First-principles data

Formula, Symmetry, System, Method, Remark, Result
"calcium-doped Hf0.5Zr0.5O2 in the polar Pca2_1 phase, Ca on 3.12% of cation sites with compensating V_O on 1.56% of O sites", -, "(111)-oriented film at -3% epitaxial strain, biaxial, one Zr16Hf15CaO63 special quasirandom structure, uniform switching through the t-phase", HSE06 on r2SCAN+rVV10 geometries, -, calculated band gap (at the transition state) 5.3 eV
diamond cubic Si, -, "Sb-C pair (Sb(Si)–C(i)), charge +2, spin 1/2, about Cs symmetry, nucleus: Si with 4 Si at 2.29 to 2.36 Å, 3.39 Å from the atom with the most spin, mean of 2 alike", HSE06, the isotropic part lacks core polarization, principal ²⁹Si hyperfine value (smallest in size) -26.4 MHz; principal ²⁹Si hyperfine value (middle in size) -27.0 MHz; principal ²⁹Si hyperfine value (largest in size) -43.8 MHz
planar-constrained hexagonal h-Al0.67Sc0.33N with 12.5% of the cations replaced by Lu, -, "stress-free, Al26Sc16Lu6N48 SQS supercell, one configuration", r2SCAN+rVV10, not checked against measurements, energy relative to the wurtzite phase 70.5 meV per formula unit
Ru, P6_3/mmc, "Mg at an Ru lattice site, (0001)⟨11-20⟩ edge dislocation,, b = 1/3⟨11-20⟩, line direction ⟨1-100⟩, slip plane (0001), one defect per 9.3 Å of dislocation line", PBEsol, the same calculation in r2SCAN missed its lab check in other metals, binding energy to the dislocation (positive if they attract) 1.70 eV